Relaxed structures from a DFT study of interstitial Be at the As core of the 90° Shockley partial in BAs (F-43m)

They can include metastable forms and reference structures, such as a clean host or a free molecule. Learned potentials proposed many of the starting structures, and made any amorphous part.

The defect in the dipole's cell (As288B288Be, charge +2), relaxed in r2SCAN:
577
Lattice="16.5858 -16.6472 0.0114 18.557 16.6472 -0.0169 0 0 13.5337" pbc="T T T"
As 17.333 -14.203 0.023
B 19.245 -13.496 0.023
As 13.291 -11.437 0.016
As 19.155 -11.425 0.016
B 15.244 -10.735 0.018
B 21.072 -10.707 0.01
As 9.283 -8.676 0.017
As 15.205 -8.654 0.013
As 21.038 -8.655 0.007
B 17.163 -7.966 0.012
As 17.177 -5.89 0.012
B 24.93 -5.298 0.018
B 7.258 -5.17 0.01
B 13.265 -5.175 0.008
B 19.142 -5.204 0.008
As 7.191 -3.079 0.003
As 13.341 -3.088 0.009
As 19.218 -3.13 0.01
B 3.218 -2.429 0.024
B 15.355 -2.414 0.009
As 15.57 -0.34 0.023
B 0.991 0.357 0.032
B 17.555 0.354 0.005
As 17.788 2.426 0.009
As 30.005 2.385 0.014
As 6.492 2.485 0.005
As 12.062 2.551 0.023
B 25.822 3.013 0.029
B 19.777 3.121 0.006
B 31.947 3.134 0.01
B 13.998 3.176 0.009
As 25.85 5.136 0.014
As 14.075 5.226 0.008
As 19.886 5.196 0.006
B 27.842 5.847 0.004
B 16.017 5.903 0.005
B 21.868 5.877 0.008
As 10.252 7.969 -0.009
As 16.053 7.963 0.005
As 21.905 7.964 0.006
B 12.191 8.628 0.013
B 17.993 8.66 0.002
B 23.874 8.655 0.01
As 12.191 10.666 0.022
As 17.979 10.731 0.001
As 23.86 10.752 0.003
B 14.108 11.374 -0.003
B 19.916 11.433 0.001
As 19.841 13.509 0.001
B 15.952 14.184 -0.007
B 26.915 -2.578 0.101
As 2.993 -0.339 0.065
B 6.743 0.392 0.077
B 11.604 0.568 0.296
As 27.27 -0.545 0.367
B 9.951 0.562 0.992
As 9.326 2.537 1.525
B 10.282 -5.125 1.649
As 10.304 -3.007 1.589
As 29.53 -0.534 1.579
B 7.364 5.96 1.642
As 14.415 -14.208 1.711
B 16.341 -13.497 1.714
As 16.241 -11.426 1.708
As 22.04 -11.401 1.693
B 12.262 -10.781 1.707
B 18.177 -10.731 1.706
As 12.238 -8.669 1.699
As 18.137 -8.66 1.703
As 23.93 -8.658 1.678
B 8.291 -7.963 1.709
B 14.214 -7.968 1.706
B 20.081 -7.966 1.701
B 25.875 -8.018 1.695
As 25.873 -5.991 1.704
As 14.229 -5.874 1.706
As 20.089 -5.901 1.7
As 8.291 -5.837 1.697
B 16.213 -5.194 1.705
B 22.045 -5.228 1.696
As 22.087 -3.161 1.698
As 4.246 -3.103 1.718
As 16.291 -3.114 1.708
B 29.741 -2.557 1.7
B 24.045 -2.506 1.709
B 6.202 -2.366 1.729
B 12.387 -2.354 1.682
B 18.282 -2.425 1.7
Be 25.938 -1.984 1.748
As 18.474 -0.352 1.693
As 24.192 -0.348 1.683
B 20.478 0.347 1.67
B 14.693 0.366 1.726
B 33.24 0.354 1.686
As 14.897 2.441 1.703
As 20.737 2.416 1.691
As 3.642 2.453 1.707
B 28.889 2.985 1.704
B 16.859 3.127 1.701
B 22.773 3.08 1.692
B 5.52 3.191 1.688
B 11.177 3.302 1.684
As 28.83 5.125 1.695
As 16.962 5.199 1.698
As 22.856 5.172 1.696
As 11.204 5.305 1.692
B 24.858 5.833 1.715
B 13.141 5.931 1.697
B 18.923 5.893 1.697
As 13.161 7.966 1.704
As 18.964 7.969 1.696
As 24.878 7.956 1.702
B 15.09 8.655 1.697
B 20.923 8.663 1.696
As 15.078 10.71 1.697
As 20.911 10.747 1.695
B 16.998 11.419 1.692
B 22.865 11.456 1.695
As 16.928 13.486 1.687
B 18.836 14.201 1.691
As 18.626 16.292 1.698
B 27.805 -5.357 1.751
As 27.875 -3.338 1.788
As 12.728 -0.284 1.768
B 3.966 0.375 1.768
As 26.745 2.32 1.77
As 6.034 -0.268 1.867
B 26.201 0.268 1.939
As 9.846 -0.239 3.027
B 8.35 3.272 3.248
B 9.406 -2.3 3.29
As 32.302 -0.38 3.348
B 30.266 0.327 3.34
As 8.33 5.294 3.313
As 17.336 -14.202 3.405
B 19.246 -13.491 3.407
As 13.287 -11.443 3.398
As 19.153 -11.426 3.398
B 15.242 -10.741 3.398
B 21.073 -10.725 3.391
As 9.28 -8.68 3.398
As 15.205 -8.659 3.396
As 21.035 -8.67 3.391
B 11.252 -7.952 3.387
B 17.163 -7.969 3.395
B 22.968 -7.992 3.377
As 22.961 -5.955 3.39
As 17.178 -5.894 3.394
As 11.257 -5.833 3.369
B 24.91 -5.351 3.39
B 13.253 -5.159 3.398
B 19.141 -5.204 3.393
B 7.31 -5.11 3.398
As 24.894 -3.339 3.45
As 30.659 -3.21 3.416
As 13.308 -3.064 3.407
As 19.216 -3.133 3.389
As 7.298 -2.974 3.393
B 3.201 -2.433 3.401
B 15.339 -2.407 3.404
B 21.183 -2.441 3.393
As 21.335 -0.366 3.378
As 2.975 -0.341 3.416
As 15.55 -0.334 3.44
B 23.288 0.315 3.379
B 0.999 0.359 3.393
B 11.789 0.394 3.442
B 17.559 0.355 3.409
As 17.793 2.427 3.393
As 23.708 2.376 3.418
As 29.979 2.394 3.382
As 12.025 2.479 3.372
As 6.469 2.554 3.394
B 13.974 3.141 3.391
B 19.784 3.119 3.386
B 31.938 3.125 3.38
As 25.844 5.129 3.431
As 14.062 5.206 3.389
As 19.89 5.198 3.386
B 27.841 5.839 3.396
B 16.01 5.89 3.389
B 21.875 5.881 3.387
B 10.25 5.962 3.376
As 10.252 7.985 3.389
As 16.048 7.954 3.388
As 21.913 7.973 3.385
B 12.196 8.628 3.4
B 17.989 8.655 3.387
B 23.89 8.673 3.389
As 12.198 10.658 3.424
As 17.975 10.726 3.385
As 23.888 10.785 3.384
B 14.108 11.382 3.395
B 19.91 11.428 3.384
As 19.833 13.502 3.381
B 15.954 14.184 3.379
B 26.812 -2.578 3.497
B 25.811 3.003 3.475
B 6.923 0.559 3.692
As 26.516 -0.551 3.843
B 8.568 0.553 4.401
As 9.189 2.518 4.927
As 10.292 -3.007 5.04
As 24.208 -0.548 4.962
B 7.371 5.949 5.03
As 14.401 -14.213 5.092
B 16.334 -13.504 5.096
As 16.236 -11.431 5.092
As 22.038 -11.392 5.091
B 12.285 -10.746 5.089
B 18.173 -10.736 5.09
As 12.254 -8.652 5.079
As 18.132 -8.666 5.088
As 23.934 -8.659 5.067
B 8.289 -7.967 5.09
B 14.223 -7.959 5.086
B 20.074 -7.975 5.083
B 25.872 -7.996 5.087
As 25.874 -5.966 5.104
As 14.237 -5.873 5.083
As 20.081 -5.915 5.084
As 8.291 -5.844 5.085
B 27.805 -5.305 5.114
B 16.218 -5.193 5.085
B 22.027 -5.244 5.081
B 10.276 -5.126 5.066
As 22.065 -3.195 5.086
As 4.225 -3.122 5.085
As 16.301 -3.117 5.086
B 24.002 -2.557 5.101
B 29.666 -2.497 5.082
B 6.16 -2.37 5.082
B 18.29 -2.424 5.084
B 12.338 -2.348 5.12
As 29.501 -0.404 5.065
As 18.484 -0.35 5.093
B 3.847 0.372 5.121
B 14.576 0.372 5.145
B 20.461 0.353 5.077
B 33.231 0.352 5.056
As 14.882 2.44 5.091
As 20.723 2.423 5.084
As 3.639 2.46 5.089
B 16.854 3.123 5.083
B 22.74 3.104 5.088
B 28.962 3.093 5.098
B 5.524 3.211 5.091
B 11.127 3.173 5.059
As 11.175 5.232 5.063
As 16.96 5.197 5.081
As 22.844 5.186 5.084
As 28.882 5.18 5.084
B 13.119 5.897 5.081
B 18.924 5.889 5.079
B 24.844 5.857 5.099
As 13.149 7.946 5.089
As 18.964 7.964 5.078
As 24.872 7.966 5.085
B 15.085 8.637 5.079
B 20.922 8.657 5.078
As 15.078 10.691 5.08
As 20.907 10.739 5.075
B 16.996 11.417 5.076
B 22.858 11.443 5.075
As 16.931 13.489 5.074
B 18.844 14.201 5.074
As 18.639 16.292 5.062
As 27.806 -3.272 5.155
As 5.799 -0.288 5.173
As 12.496 -0.26 5.241
As 26.991 2.358 5.166
B 27.564 0.325 5.348
As 8.675 -0.269 6.406
B 9.137 -2.33 6.665
As 21.409 -0.376 6.734
B 23.452 0.319 6.717
B 30.424 0.311 6.73
As 23.744 2.382 6.748
B 8.347 3.253 6.66
As 8.322 5.279 6.717
As 17.333 -14.203 6.791
B 19.245 -13.496 6.79
As 13.29 -11.438 6.784
As 19.155 -11.424 6.783
B 15.243 -10.736 6.785
B 21.072 -10.706 6.778
As 9.282 -8.676 6.783
As 15.204 -8.654 6.78
As 21.039 -8.653 6.776
B 11.257 -7.962 6.768
B 17.162 -7.966 6.78
B 22.976 -7.968 6.76
As 11.272 -5.855 6.751
As 17.177 -5.891 6.779
As 22.983 -5.921 6.772
B 24.927 -5.263 6.787
B 7.258 -5.17 6.777
B 13.265 -5.175 6.775
B 19.14 -5.203 6.777
As 24.963 -3.213 6.804
As 30.644 -3.224 6.764
As 7.191 -3.079 6.77
As 13.341 -3.089 6.776
As 19.215 -3.13 6.778
B 3.218 -2.429 6.791
B 15.355 -2.414 6.776
B 21.185 -2.445 6.773
As 32.365 -0.373 6.755
As 2.992 -0.339 6.832
As 15.569 -0.34 6.79
B 0.99 0.357 6.802
B 6.743 0.392 6.844
B 17.553 0.354 6.773
As 17.787 2.426 6.776
As 30.004 2.383 6.787
As 6.492 2.486 6.773
As 12.062 2.551 6.79
B 25.818 3.019 6.801
B 19.776 3.122 6.774
B 31.945 3.133 6.778
B 13.998 3.177 6.776
As 25.848 5.138 6.781
As 14.075 5.227 6.776
As 19.885 5.197 6.774
B 27.84 5.849 6.772
B 10.249 5.943 6.751
B 16.017 5.904 6.773
B 21.868 5.878 6.776
As 10.251 7.972 6.761
As 16.052 7.963 6.773
As 21.904 7.964 6.773
B 12.188 8.637 6.778
B 17.993 8.66 6.77
B 23.874 8.654 6.776
As 12.184 10.678 6.795
As 17.978 10.731 6.769
As 23.86 10.752 6.769
B 14.105 11.375 6.762
B 19.915 11.433 6.768
As 19.84 13.509 6.77
B 15.944 14.183 6.759
B 26.9 -2.574 6.865
B 11.604 0.568 7.063
As 27.216 -0.582 7.175
B 9.951 0.562 7.759
As 29.498 -0.552 8.321
As 9.327 2.538 8.292
As 23.931 -8.654 8.445
B 10.282 -5.124 8.416
As 10.304 -3.007 8.356
B 12.388 -2.354 8.45
As 24.226 -0.402 8.448
B 20.472 0.348 8.44
B 7.364 5.963 8.409
As 14.414 -14.21 8.479
B 16.34 -13.498 8.481
As 16.24 -11.426 8.475
As 22.041 -11.4 8.459
B 12.26 -10.779 8.474
B 18.176 -10.731 8.473
As 12.238 -8.668 8.466
As 18.137 -8.66 8.47
B 8.291 -7.962 8.476
B 14.214 -7.968 8.473
B 20.079 -7.964 8.467
B 25.873 -8.007 8.461
As 25.872 -5.98 8.47
As 14.229 -5.874 8.473
As 20.091 -5.9 8.467
As 8.291 -5.837 8.463
B 27.802 -5.32 8.517
B 16.212 -5.194 8.472
B 22.04 -5.22 8.463
As 22.104 -3.153 8.464
As 4.246 -3.104 8.485
As 16.29 -3.114 8.476
B 29.703 -2.577 8.464
B 24.054 -2.485 8.478
B 6.202 -2.366 8.496
B 18.279 -2.425 8.468
As 18.472 -0.352 8.46
As 12.728 -0.284 8.535
B 3.965 0.376 8.536
B 14.693 0.366 8.493
B 33.238 0.352 8.455
As 26.737 2.321 8.537
As 14.897 2.441 8.47
As 20.736 2.416 8.458
As 3.643 2.454 8.474
B 28.876 2.989 8.471
B 16.858 3.128 8.469
B 22.771 3.083 8.46
B 5.52 3.192 8.455
B 11.177 3.304 8.451
As 28.83 5.125 8.462
As 16.962 5.199 8.465
As 22.855 5.173 8.464
As 11.203 5.306 8.459
B 24.857 5.837 8.482
B 13.139 5.936 8.464
B 18.923 5.893 8.464
As 13.158 7.972 8.47
As 18.964 7.969 8.463
As 24.877 7.958 8.468
B 15.088 8.657 8.464
B 20.923 8.664 8.463
As 15.074 10.711 8.464
As 20.911 10.747 8.462
B 16.994 11.42 8.46
B 22.865 11.456 8.462
As 16.92 13.486 8.454
B 18.831 14.201 8.458
As 18.623 16.292 8.467
As 27.804 -3.296 8.556
As 6.034 -0.268 8.634
B 26.184 0.294 8.683
As 9.846 -0.239 9.794
B 8.35 3.273 10.014
B 22.968 -7.985 10.142
As 11.258 -5.833 10.136
B 21.178 -2.441 10.148
B 9.406 -2.3 10.057
As 21.343 -0.366 10.139
As 32.287 -0.381 10.113
B 23.296 0.314 10.109
B 30.245 0.319 10.086
As 29.972 2.391 10.143
As 12.025 2.48 10.138
B 31.932 3.122 10.145
As 8.33 5.295 10.079
B 10.25 5.964 10.143
As 19.831 13.502 10.147
B 15.94 14.183 10.146
As 17.337 -14.202 10.172
B 19.246 -13.491 10.174
As 13.285 -11.445 10.164
As 19.154 -11.426 10.165
B 15.24 -10.742 10.165
B 21.073 -10.723 10.158
As 9.28 -8.679 10.165
As 15.204 -8.66 10.162
As 21.037 -8.668 10.156
B 11.252 -7.952 10.153
B 17.163 -7.969 10.161
As 17.178 -5.894 10.161
As 22.968 -5.947 10.15
B 24.909 -5.319 10.154
B 13.253 -5.159 10.165
B 19.14 -5.203 10.157
B 7.31 -5.11 10.165
As 24.925 -3.301 10.151
As 30.642 -3.209 10.175
As 13.308 -3.064 10.174
As 19.216 -3.132 10.156
As 7.298 -2.974 10.159
B 3.2 -2.433 10.168
B 15.339 -2.407 10.172
As 2.974 -0.342 10.184
As 15.55 -0.334 10.207
B 0.998 0.359 10.16
B 11.789 0.394 10.209
B 17.559 0.355 10.177
As 17.793 2.427 10.16
As 23.71 2.372 10.178
As 6.47 2.555 10.161
B 25.807 3.016 10.235
B 13.973 3.142 10.158
B 19.784 3.12 10.152
As 25.842 5.134 10.198
As 14.062 5.208 10.155
As 19.89 5.198 10.153
B 27.84 5.842 10.162
B 16.009 5.891 10.155
B 21.875 5.882 10.153
As 10.251 7.988 10.152
As 16.047 7.955 10.154
As 21.913 7.974 10.152
B 12.192 8.637 10.167
B 17.988 8.655 10.154
B 23.89 8.673 10.156
As 12.19 10.669 10.183
As 17.974 10.727 10.151
As 23.888 10.785 10.151
B 14.102 11.384 10.163
B 19.909 11.428 10.151
B 26.82 -2.589 10.261
As 26.517 -0.587 10.54
B 6.924 0.56 10.46
B 8.569 0.553 11.168
As 24.229 -0.551 11.688
As 9.189 2.518 11.693
As 12.254 -8.652 11.846
As 23.934 -8.659 11.829
B 20.074 -7.974 11.848
As 20.082 -5.914 11.848
B 22.028 -5.244 11.84
B 10.276 -5.126 11.833
As 22.068 -3.194 11.838
As 10.292 -3.006 11.807
B 24.005 -2.557 11.81
B 6.16 -2.37 11.849
B 18.291 -2.424 11.849
As 29.49 -0.406 11.824
B 20.465 0.353 11.836
B 33.226 0.351 11.816
As 20.724 2.423 11.849
B 16.854 3.123 11.849
B 22.741 3.103 11.846
B 11.127 3.173 11.826
As 11.175 5.232 11.829
As 16.96 5.197 11.848
As 28.881 5.18 11.849
B 7.371 5.949 11.796
B 13.119 5.897 11.847
B 18.924 5.889 11.846
As 18.964 7.964 11.845
B 15.084 8.638 11.846
B 20.922 8.657 11.845
As 15.077 10.692 11.843
As 20.907 10.739 11.841
B 16.995 11.417 11.842
B 22.858 11.443 11.841
As 16.929 13.49 11.837
B 18.842 14.202 11.839
As 18.636 16.293 11.829
As 14.399 -14.213 11.856
B 16.333 -13.505 11.862
As 16.235 -11.431 11.859
As 22.038 -11.392 11.857
B 12.285 -10.746 11.855
B 18.173 -10.736 11.857
As 18.133 -8.665 11.854
B 8.289 -7.966 11.857
B 14.223 -7.959 11.852
B 25.872 -7.997 11.852
As 25.873 -5.969 11.853
As 14.237 -5.872 11.85
As 8.291 -5.844 11.853
B 27.804 -5.31 11.89
B 16.219 -5.193 11.852
As 27.801 -3.279 11.907
As 4.225 -3.122 11.852
As 16.302 -3.117 11.854
B 29.661 -2.5 11.858
B 12.338 -2.348 11.887
As 5.799 -0.288 11.94
As 18.486 -0.35 11.859
B 3.847 0.372 11.888
B 14.576 0.372 11.912
As 14.882 2.44 11.858
As 26.986 2.362 11.917
As 3.639 2.46 11.855
B 28.959 3.093 11.86
B 5.524 3.211 11.857
As 22.845 5.186 11.85
B 24.844 5.858 11.866
As 13.148 7.947 11.852
As 24.872 7.967 11.853
As 12.496 -0.26 12.008
B 27.529 0.325 12.028
As 8.675 -0.269 13.172
B 9.137 -2.33 13.432
B 23.466 0.316 13.44
B 8.347 3.252 13.427
B 11.257 -7.963 13.535
B 22.977 -7.975 13.526
As 11.272 -5.855 13.518
As 22.976 -5.929 13.533
As 24.931 -3.256 13.508
As 30.656 -3.223 13.524
B 21.194 -2.443 13.529
As 21.414 -0.374 13.494
As 32.366 -0.372 13.519
B 30.419 0.314 13.491
As 23.747 2.385 13.509
As 8.322 5.278 13.483
B 10.249 5.94 13.518
